Aurivillius-phase SrBi2Ta2O9 (Cmc21), Se on O's site, on the 8b site with 1 Ta neighbours at a mean 1.89 Å | r2SCAN | Bader charge on Se for defect charge state q = +6: 1.96 e | Bader charge on Se for defect charge state q = 0: -0.96 e